compound & symmetry & case & method & remark & defect formation enthalpy ΔH$_{f}$ [eV] \\
\hline
Ir$_{2}$NbW & Pmmm & neutral W-site vacancy, 32-site supercell, all Δμ = 0 relative to the elemental phases & HSE06 hybrid DFT & doubtful: it includes the strain energy of another functional's geometry & 3.4 \\
AlMg$_{3}$Pd$_{12}$ & P4/mmm & neutral Mg-site vacancy (site 1 of 2), 32-site supercell, all Δμ = 0 relative to the elemental phases & mBEEF & doubtful: it includes the strain energy of another functional's geometry & 3.3 \\